Simulation summary

We ran HSE06 ΔSCF on r2SCAN+rVV10 geometries on a Hf atom (bonded to 4 I, and to 2 F of the surface) of intact adsorbed HfI4 on fluorinated monoclinic HfO2(-111), with 18.3 F per nm² (coverage 0.76 per nm²) (remark: its lab check passed, but had no case like this; the surface is metastable, as it has a lower form; its calibration, in a metal, may not carry over; at best metastable, as a reacted form is lower; a bond of the surface opens; less sure for a transition metal in a compound) and found that its Hf 4f7/2 BE (vs. E_vac of the adsorbate-free surface, one-point calibration to experiment) is 23.10 eV.